ωB97M-V//ωB97X-D3(BJ) predicts that gaseous Co(acac)(C2H4) (name: (acetylacetonato)(ethylene)cobalt) has a ground-state spin multiplicity of 3.